- a-InZnO (In:Zn = 2:1), O atom (neighbours In at 2.07 Å (which has 5 O), In at 2.07 Å (4 O), In at 2.25 Å (5 O); 2.17 Å from the defect) at an O vacancy holding one H (charge 0; as H on metal; the missing O was bonded to 4 In; nearest metals In at 2.0 Å, In at 2.2 Å, In at 2.2 Å, In at 2.7 Å and Zn at 3.6 Å): LAK on r²SCAN geometries (remark: a learned potential made the glass; it may ionize in a larger cell; this form is never the stable one in HSE06) s-orbital spin population in the atom's PAW sphere 0.008 electrons, l = 1 projected spin population in the atom's PAW augmentation sphere 0.078 electrons
- initially bare MgO(100), after replacing 2.8 O per nm² by 2 Br each, 1.41 nm² cell: r²SCAN+rVV10 (remark: a rebuilt layer, which a real surface needn't reach) pre-modification mean Bader charge, lifted surface Mg bonded to 3 added Br 1.74 e, Bader charge after modification (mean), lifted surface Mg bonded to 3 added Br 1.69 e
- anatase TiO2 in I41/amd, Be on Ti's site: r2SCAN meta-GGA (remark: this charge state isn't settled) dNN(Be–O) at q = +4 1.53 angstrom, displacement of Be from the lattice site in charge state +4 0.80 angstrom, dNN(Be–O) at q = +1 1.59 angstrom, displacement of Be from the lattice site in charge state +1 0.70 angstrom
- cleavage by aqueous OH⁻ of the Si–N bond in the hydrogen-rich nitride or polysilazane cluster model SiH(NH2)2-NHSiH3, 3 further explicit waters, etchant at 1 mol/L, an alternative to the lowest path found, associative path: LC-ωPBE-D3(BJ)/SMD//B3LYP-D4 (remark: this method missed its lab check; ωB97M-V's Si-N barriers are far below those from measured etch rates) activation free energy at 25 °C (largest rise from the reactants or any earlier minimum) 60.1 kJ/mol
- gas-phase reaction [Ba(NEt2)2]2 → 2 Ba(NEt2)2: ωB97M-V//PBE0-D3(BJ) (remark: not checked against measurements) dissociation enthalpy ΔH at 298 K 203.0 kJ/mol, ΔGr at 298 K and 1 bar 134 kJ/mol, ΔGr at 500 K and 1 bar 85 kJ/mol, ΔGr at 700 K and 1 bar 37 kJ/mol
- tetragonal niobium trialuminide in I4/mmm, no. 139, (110) slab, outer planes as cut: Al2/AlNb/Al2/AlNb at depths of 0.0/1.4/2.7/4.1 Å, axes: 3.8 × 3.8 × 8.6 Å: optB88-vdW//rev-vdW-DF2 (remark: not checked against measurements) E_surf (at mid-range chemical potentials) 1.38 J m⁻²
- single-silanol-terminated (101) surface of α-cristobalite SiO2 with a hydroxyl density of 4.9 nm⁻², etch step (*O)3SiF + H2O(g) + H2O(g) → (*O)2SiF(OH) + *OH + H2O(g) (H2O breaking the Si-O back bond, with a second H2O as the proton's relay), 1.63 nm² cell: r²SCAN+rVV10 (remark: charges from the smooth valence density) Bader effective charge of the reacting Si atom at the reaction's saddle point 3.26 e
- the gas-phase reaction GaF3(AsH3) → GaF3 + AsH3: PBE0-D3(BJ) (remark: this method missed its lab check) bond dissociation energy at 298 K (as an enthalpy) 72.4 kJ/mol, entropy of reaction at 298 K and 1 bar 131 J/(mol K)
- adsorbed Co(CO)4 on Si-terminated CoSi2(111): rev-vdW-DF2 ΔE_ZPE upon adsorption 0.06 eV, total net Bader charge summed over the adsorbate atoms -0.83 e, work function change upon adsorption at one adsorbate per 1.12 nm² -0.06 eV, largest harmonic frequency of the adsorbed species 2053 cm-1
- isolated slab with 8 metal-atom layers built from bulk ferroelectric Pca21 ZrO2 in the (011) orientation, polar axis c, with 3 H2O taken up on each face and 1 × (H⁺ taken off on the positive face and H⁺ added on the negative face) per 38 Å² cell: one-shot HSE06 on r²SCAN+rVV10 orbitals and geometries (remark: not checked against measurements; some molecules are loosely bound and turn easily; sensitive to the arrangement of H; the k-mesh can miss a band edge) surface ionization energy at the positive end of the polarization 7.25 eV, ionization potential (IP) of the negative polar face 7.47 eV, P+ surface electron affinity 1.55 eV, electron affinity (negative polarization face) 1.77 eV, theoretical energy band gap (counting any surface states) 5.70 eV
- amorphous Ta2O5 substrate (OH coverage 4.7 nm⁻²) on which Mo(CO)6 has reacted to give surface-bound Mo(CO)5 and free CO, H2 adsorbed, 1.27 nm² cell: r²SCAN+rVV10 (remark: one patch of a glass that a learned potential made; the slab has a lower form) nearest molecule-to-surface H-H distance 2.21 angstrom, net QTAIM (Bader) charge of the adsorbed species 0.00 e
- gas-phase reaction BMe2(hfac) → BMe2 + hfac, hfac: hexafluoroacetylacetonato: CCSD(T)//PBE0-D3(BJ) (remark: not checked against measurements) bond dissociation energy at 298 K (as an enthalpy) 550.1 kJ/mol
- Rh6 cluster adsorbed on monolayer MoS2, lowest heaped or upright form: r²SCAN+rVV10 closest Rh···Rh contact within the cluster 2.36 angstrom, distance to the nearest surface S atom 2.17 angstrom, Q_Bader of the cluster 0.69 e, cluster net spin magnetic moment from Hirshfeld analysis 5.3 μB, adhesion energy relative to the free cluster frozen in its supported geometry (positive = bound) 8.18 eV
- tetragonal Nb5Te4 in I4/m, no. 87, r2SCAN structure: r2SCAN meta-GGA a-axis ρ₀λ figure of merit in the constant-mean-free-path approximation 30.3 ×10⁻¹⁶ Ω m², c-axis ρ₀λ figure of merit in the constant-mean-free-path approximation 16.5 ×10⁻¹⁶ Ω m², ratio λ/⟨σ⟩ of mean free path to direction-averaged conductivity (constant λ) 23.7 ×10⁻¹⁶ Ω m²
- an α-In2Se3-type monolayer of In2Se3, relaxed from a polar start, fourfold metal below and sixfold above: PBEsol with spin-orbit coupling (remark: not checked against measurements; another form is lower than the polar one) valence band maximum at the Γ point with respect to the top-surface vacuum level -6.291 eV, CBM energy at the Γ point referenced to the top-surface vacuum level -5.523 eV
- clean tungsten (110) surface, reaction Ru(tmm)(CO)3 → C7H5O3Ru* + H* (by C-H scission; Ru(tmm)(CO)3 = tricarbonyl(trimethylenemethane)ruthenium) at a full inhibitor layer of aniline (bound by aniline → C6H6N* + ½ H2; 2.0 per nm²), 1.48 nm² cell, gas at 10 Pa: transition-state theory on rev-vdW-DF2//r²SCAN+rVV10 (remark: not checked against measurements; assumes that the H is carried off; no path to this product was searched; with estimated vibrations) lg(r_net / s⁻¹) per site, competing pathways excluded, T = 150 °C -29.2, lg(r_net / s⁻¹) per site, competing pathways excluded, T = 250 °C -21.1, lg(r_net / s⁻¹) per site, competing pathways excluded, T = 350 °C -15.6
- gas-phase reaction RuCp(dmpd) + NH3 → RuCp(NH2) + Hdmpd, dmpd: 2,4-dimethylpentadienyl: transition-state theory on ωB97M-V//PBE0-D3(BJ) (remark: not checked against measurements; the saddle lies below the separated products; the barrier from the reactants' complex may be much higher) log10 k_eff (s⁻¹) per molecule at 100 Pa co-reactant pressure and 200 °C -12.9, log10 k_eff (s⁻¹) per molecule at 100 Pa co-reactant pressure and 300 °C -8.9, log10 k_eff (s⁻¹) per molecule at 100 Pa co-reactant pressure and 400 °C -6.7
- EtI adsorbed on bare α-MoO3(010), coverage 0.77 per nm², intact: r²SCAN+rVV10 (remark: not checked against measurements) adsorption energy (negative if bound) -0.37 eV
- monoclinic (P21/c) Hf0.5Zr0.5O2 with Ca on 3.12% of the cation sites and compensating vacancies on 1.56% of the O sites, stress-free, one quasi-random Zr16Hf15CaO63 cell: r²SCAN+rVV10 (remark: not checked against measurements) mean optical dielectric constant 4.67
- amorphous InGaZnO4 with 6.9 OH per nm², surface O atom (bonded to Ga, and to Si of the adsorbate; level with the adsorbate-free surface's top heavy atom) beside the adsorbed product of the step O-SiH3* + H2O → O-SiH2(OH)* + H2 (earlier: SiH3(NiPr2) binds at O-H and loses NiPr2 as HNiPr2), coverage 0.86 per nm²: r²SCAN ΔSCF on r²SCAN+rVV10 geometries (remark: its lab check passed, but had no case like this; one small patch, and a learned potential made the glass; the surface is metastable, as it has a lower form; the product may have lower forms) binding energy Eb of the oxygen 1s level with respect to the vacuum level of the surface without adsorbates (calibrated to one measured line) 536.05 eV, O 1s binding energy shift relative to the substrate peak 1.50 eV, ΔBE_initial(O 1s) vs. substrate peak 0.28 eV, ΔBE_final(O 1s) vs. substrate peak 1.22 eV
- a-In–Ga–Zn–O with cation ratio In:Ga:Zn = 2:1:1, Ga atom (neighbours O at 1.91, 1.95, 1.98 and 2.02 Å; H at 1.67 Å; nearest metal Ga at 2.89 Å; 1.67 Å from the defect) at an O vacancy holding one H (charge +1; as H on metal; the missing O was bonded to 2 Ga and 1 Zn; nearest metals Ga at 1.9 Å, Zn at 1.9 Å, Ga at 2.4 Å, Ga at 2.4 Å and Ga at 3.4 Å): LAK on r²SCAN geometries (remark: such values missed their lab check; a learned potential made the glass) ⁷¹Ga QCC (C_Q) 6.0 MHz, η (EFG) 0.77
- a-In–Ga–Zn–O with cation ratio In:Ga:Zn = 1:3:2, H atom (neighbours Zn at 1.94 Å (which has 4 O), In at 2.17 Å (5 O); nearest O at 2.21 and 2.25 Å) with the most spin in its sphere at interstitial H (charge 0; as H on metal; nearest metals Zn at 1.9 Å, In at 2.2 Å, Ga at 2.2 Å, Ga at 3.1 Å and Ga at 3.3 Å): LAK on r²SCAN geometries (remark: a learned potential made the glass; the structure isn't a minimum in HSE06; this form is never the stable one in HSE06) s-orbital spin population in the atom's PAW sphere 0.265 electrons
- H3O⁺-assisted hydrolytic Ge–F bond scission in aqueous [GeF4–F]⁻, 3 further explicit waters, etchant at 1 mol/L, associative path: r²SCAN-D4/SMD//B3LYP-D4 (remark: this method missed its lab check) ΔG of the reactant complex vs. separated reactants (25 °C) 20.8 kJ/mol, Gibbs free energy of the intermediate (adduct) relative to the separated reactants at 25 °C -3.5 kJ/mol, G(TS2) − ΣG(isolated reactants) for Ge–F bond breaking with 2 H transfers at 25 °C 49.4 kJ/mol, relative Gibbs energy of the post-reaction complex (25 °C, separated reactants as zero) 9.9 kJ/mol
- diamond-cubic germanium in Fd-3m, no. 227, substitutional Be (Be_Ge): DD-RSH-CAM + a hydrogenic model with r²SCAN's band mass (remark: an unsure finite-size correction; spin-orbit coupling matters here, and is left out; this method missed its lab check) (0/-1) charge transition level above the VBM 0.01 eV, (0/-1) charge transition level below the CBM 0.70 eV, (-1/-2) charge transition level above the VBM 0.05 eV, (-1/-2) charge transition level below the CBM 0.67 eV [measured: Ge (Fd-3m): defect level above the valence band = 0.023 eV (for Be, acceptor), defect level above the valence band = 0.025 eV (for Be, acceptor), defect level above the valence band = 24.5 meV (for Be, double acceptor, first level), defect level above the valence band = 58 meV (for Be, double acceptor, second level)]
- the reaction cyclo[C(CH2CH3)(Si)CHCHCHCH]* → (EtCp)* + Si* on Ru/Si-terminated CsCl-type RuSi(110): harmonic transition-state theory on r²SCAN+rVV10//rev-vdW-DF2 (remark: the same calculation in rev-vdW-DF2 missed its lab check on barriers) log10(k1/s⁻¹), forward step, T = 200 °C 6.6, log10(k1/s⁻¹), forward step, T = 300 °C 7.9, log10(k1/s⁻¹), forward step, T = 400 °C 8.8, common logarithm of the rate constant of the back reaction in s⁻¹ per site, at 300 °C and unit coverages 8.9
- BaTiO3(001) thin-film capacitor (polar tetragonal P4mm phase) with Ru-terminated RuAl(001) electrodes at zero bias (short circuit), 16 cation planes thick, ending in TiO2 below and BaO above, CsCl-type RuAl strained to fit the film, abrupt single-domain model, polarized away from the top interface: r²SCAN+rVV10 (remark: not checked against measurements; the electrode is strained by up to 5.9%) out-of-plane strain εzz in the middle of the film (vs. bulk at the same in-plane lattice constants) -0.2 %
- gaseous Co(allyl)⁻, quartet, anion of: (allyl)cobalt: ωB97X-D3(BJ) (remark: a ground state's spin is unsure) E_ZPE 1.832 eV
- wurtzite AlN with La on 33.3% of the cation sites, (0001) film at 0% biaxial strain, one quasi-random Al32La16N48 cell, single domain: r²SCAN+rVV10 (remark: not checked against measurements) piezoelectric tensor element e33 1.15 C m⁻², piezoelectric tensor element e31 -0.80 C m⁻², piezoelectric tensor element e15 -0.81 C m⁻², e31,f -1.29 C m⁻²
- zinc blende GeSi, ordered model: HSE06 hybrid DFT diagonal element of the isotropic on-site force-constant matrix of Si 13.5 eV/Å²
- a-In–Ga–Zn–O with cation ratio In:Ga:Zn = 1:4:1, In atom (with a share of the trapped electrons; neighbours O at 2.13, 2.17, 2.20 and 2.63 Å; nearest metal In at 2.92 Å; 4.36 Å from the defect) at interstitial H (charge -1; as a hydroxyl; nearest metals Ga at 2.4 Å, Zn at 2.6 Å, In at 2.8 Å, In at 2.9 Å and Ga at 3.2 Å): r²SCAN ΔSCF (remark: not checked against measurements; a learned potential made the glass; metals trap two of the electrons, and in HSE06 such forms are almost never as stable as charge +1; without the cell's charged background, about 0.2 eV higher per unit of positive charge) ΔEB(In 3d) with respect to the pristine-film In average -0.69 eV
- hcp Ru (0001) facet carrying one Si adatom per cell, 101 Å² surface cell: r²SCAN + Boltzmann transport (remark: this method missed its lab check) 1 - p (0 for a specular surface) 0.368, resistivity increase due to surface scattering times film thickness, per surface, for thick films 2.63 μΩ cm nm, σ_diff per defect 33.8 Å², resistivity-thickness product increment from surface defects, per unit areal density (1 nm⁻²), referenced to the clean surface 2.42 μΩ cm nm
- a-GaZnO (Ga:Zn = 1:2), Zn atom (neighbours O at 1.95, 2.04, 2.06 and 2.08 Å; nearest metal Zn at 2.92 Å; 4.07 Å from the defect) at an O vacancy holding one H (charge 0; as H on metal; the missing O was bonded to 4 Zn; nearest metals Zn at 1.7 Å, Zn at 2.0 Å, Zn at 2.3 Å, Zn at 2.7 Å and Zn at 3.2 Å): LAK on r²SCAN geometries (remark: not checked against measurements; a learned potential made the glass; it may ionize in a larger cell; the isotropic part lacks core polarization; this form is never the stable one in HSE06) isotropic HFCC of ⁶⁷Zn 2.0 MHz, smallest-magnitude principal value of the ⁶⁷Zn hyperfine tensor -1.2 MHz, intermediate-magnitude principal component of the zinc-67 hyperfine interaction 1.9 MHz, ⁶⁷Zn hyperfine tensor eigenvalue of greatest magnitude 5.5 MHz